PtAu in P4/mmm by RPBE → volume 17 Å³/atom